hydroxylated α-cristobalite SiO2(101) with 4.9 single silanols per nm², reaction O-Ru(EtCp)* + H2O + H2O → O-Ru(OH)* + EtCpH + H2O (co-reactant's ligand exchange; following O-H* + Ru(EtCp)(dmpd) → O-Ru(EtCp)* + Hdmpd; the grafted Ru is bonded to one O and one OH of the surface; dmpd = 2,4-dimethylpentadienyl), surface cell area 1.63 nm² by r²SCAN+rVV10 (remark: not checked against measurements) => co-adsorption energy of both molecules before reaction (negative if bound) -1.70 eV
Si(110), with one H on each top Si atom, etch step (*Si)(*SiH)2Si(OH) + H2O(g) + NH3(g) → (*Si)(*SiH)Si(OH)2 + *SiH2 + NH3(g) (H2O breaking the Si-Si chain bond, with NH3 as the proton's relay), 1.25 nm² cell by r²SCAN+rVV10 (remark: not checked against measurements) => co-adsorption energy of both molecules before reaction (negative if bound) -0.96 eV, reaction energy (from the separated reactants to the separated products) 0.22 eV, reaction energy (from the separated reactants to the separated products, at the best site found) 0.10 eV, reaction energy (from the separated reactants to the adsorbed products, before desorption) -0.34 eV, desorption energy of the gaseous product 0.55 eV